Computed values

CaNiN [P42/mmc] by DFT-r2SCAN => distance to the convex hull 0.0 meV per atom, cohesive energy per atom 4.61 eV atom⁻¹, electronic density of states at the Fermi level N(E$_F$) 0.05 per eV per atom, bare linear specific-heat coefficient γ$_b$ 0.33 mJ/(mol K²), crystal density 4.26 g cm⁻³
rhombohedral barium titanate, Cu in an interstitial position (Cu$_{i}$), optimal growth conditions for forming the defect by r²SCAN with HSE06 band edges (remark: further charges may be stable) => formation energy E$_f$ of the defect with charge +3 for a Fermi level at the top of the valence band -2.65 eV, formation energy E$_f$ of the defect with charge +2 for a Fermi level at the top of the valence band -1.19 eV, formation energy E$_f$ of the defect with charge +1 for a Fermi level at the top of the valence band 1.44 eV
ZrCs$_2$Se$_3$ [No. 63] by r²SCAN+rVV10 and r²SCAN => polaronic electron mass 1.7 m_0, hole effective mass including the polaron correction 1.7 m_0
Cs4Ag3F10 [I4/mmm] by DFT-r2SCAN => Curie–Weiss θ 59 K